Ni3GeTe2, two-dimensional structure by PBEsol+DMFT → largest local d moment surviving at long times in the paramagnet 0.084 Bohr magnetons, highest instantaneous on-site magnetic moment of the d electrons 0.993 Bohr magnetons, quasiparticle mass renormalization 1.241
Zn2Hg4TeSSe4 [Cm], 1 + 1 superlattice by SG4 → formation energy -0.29 eV atom⁻¹
HfGeO4 [I41/a] by DFT (r2SCAN) → median ħω of optical transitions 10.15 eV
SrCaO2 [R-3m], 2 + 2 superlattice by MVS → electron band mass 0.54 m_e
cubic Pt3Mo [Pm-3m] by DFT (PBEsol) → formation energy -0.14 eV atom⁻¹
trigonal NiPt2PdSi2 [P3m1] by DFT (r2SCAN) → density of states N(E) averaged over approximately E_F ± 0.4 eV 0.296 states/eV per atom
TaNbB4 [P6/mmm], 1 + 1 superlattice by BEEF-vdW → second-order elastic constant C44 218.7 GPa, ν_VRH 0.220, polycrystalline longitudinal elastic wave velocity v_l 7.751 km/s, v_t (polycrystal) 4.646 km/s, Debye temperature from elastic constants 728.9 K
monoclinic Co4Rh [C2/m] by PET-OMat-S (machine-learned potential) → formation energy 0.05 eV atom⁻¹
monoclinic ordered YSn0.5Ge0.5 [C2/m], 4 + 4 superlattice by DFT (LDA) (remark: doubtful: it includes the strain energy of another functional's geometry) → formation energy -0.88 eV atom⁻¹
orthorhombic NiC [Cmcm] by MS-B86bl → formation energy 0.60 eV atom⁻¹
rhombohedral WNbS4 [R-3m], 2 + 2 superlattice by mTASK → density of states N(E) averaged over approximately E_F ± 0.4 eV 0.396 states/eV per atom
monoclinic RuFeN4 [P2/m], 1 + 1 superlattice by DFT (PBEsol) → formation energy 0.07 eV atom⁻¹
NiPtAu2Ag4 [Pc], 2 + 2 superlattice by DFT (r2SCAN) → density of states N(E) averaged over approximately E_F ± 0.4 eV 0.452 states/eV per atom, spin polarization near the Fermi level -30.67 %, largest single-site spin moment (m_max) 0.801 Bohr magnetons
tetragonal CoIrGe [P4/nmm] by DFT (PBEsol) → magnetic moment per atom 0.36 μ_B/atom
trigonal TiZrSc4O2 [P-3m1], 2 + 2 superlattice by TM → density of states N(E) averaged over approximately E_F ± 0.4 eV 0.910 states/eV per atom
rhombohedral ordered PbSe0.5S0.5 [R-3m], 1 + 1 superlattice by DFT (PBEsol) → Hill-averaged shear modulus G_H 31.57 GPa, Hill Young's modulus E_H 79.94 GPa, ν_VRH 0.266, polycrystalline longitudinal elastic wave velocity v_l 3.498 km/s, v_t (polycrystal) 1.975 km/s, Debye temperature from elastic constants 218.2 K
cubic Mn4ZrLa [F-43m], 1 + 1 superlattice by rSCAN → density of states N(E) averaged over approximately E_F ± 0.4 eV 1.057 states/eV per atom, spin polarization near the Fermi level -33.68 %, largest single-site spin moment (m_max) 3.587 Bohr magnetons
monoclinic PbSnO2 [P21/m], 2 + 2 superlattice by DFT (LDA) → calculated band gap 0.44 eV
BGe2As [I-42d] by PET-MAD-S 1.6 (machine-learned potential) → incompressibility 89 GPa
orthorhombic Cd2BeSSe2 [Imm2] by DFT (r2SCAN) → formation energy -0.77 eV atom⁻¹
monoclinic ordered Zr0.5Ti0.5Si2 [C2/m], 2 + 2 superlattice by DFT (r2SCAN) → mean interatomic distance between titanium and its 10 nearest neighbouring atoms 2.718 Å, mean interatomic distance between zirconium and its 10 nearest neighbouring atoms 2.768 Å
orthorhombic ordered AlSe0.5S0.5 [Cmmm], 3 + 3 superlattice by DFT (PBEsol) → atomic volume 18.5 Å³/atom
tetragonal Mn2HfP2 [I4/mmm] by DFT (LDA) (remark: doubtful: it includes the strain energy of another functional's geometry) → formation energy -0.92 eV atom⁻¹
trigonal Mn3Ti3O [P-31m], 2 + 2 superlattice by DFT (r2SCAN) (remark: doubtful: it includes the strain energy of another functional's geometry) → formation energy -0.58 eV atom⁻¹
trigonal VHfTe4 [P-3m1], 1 + 1 superlattice by DFT (LDA) → formation energy -0.55 eV atom⁻¹
trigonal Ga2AuPdZr2 [P-3m1], 2 + 2 superlattice by PET-OMAD-S (machine-learned potential) → incompressibility 124 GPa
SrH2S2, sheet, two layers, turned 180°, H over S by HSE06+D3 → VBM depth below vacuum 5.97 eV
CsMnBr3 [P63/mmc] by DFT (LDA) (remark: not the ground state) → largest single-site spin moment (m_max) 4.700 Bohr magnetons [experimental value: ordered moment = 3.5 μB (CsNiCl3 type, for Mn, 4.5 K)]
orthorhombic NiCrW [Imma] by AM05 → calculated band gap 0.00 eV
hexagonal NaBC [P63/mmc] by DFT (PBEsol) → atomic volume 9.5 Å³/atom
SrCaIr2O6 [C2/m], 2 + 2 superlattice by vdW-DF-cx → density of states N(E) averaged over approximately E_F ± 0.4 eV 0.513 states/eV per atom, spin polarization near the Fermi level -2.50 %, largest single-site spin moment (m_max) 0.299 Bohr magnetons
orthorhombic AuNi2Y2 [Cmmm] by DFT (PBEsol) → formation energy -0.61 eV atom⁻¹